- substitutional Ni on one Al site 4.7 Å below the Al-terminated θ-CuAl2(001) surface: RPBE on rescaled rev-vdW-DF2 geometries (remark: the same calculation in rev-vdW-DF2 missed its lab check on pure metals) ΔE_subst with ferromagnetic Ni(s) as source and Al(s) as sink -0.07 eV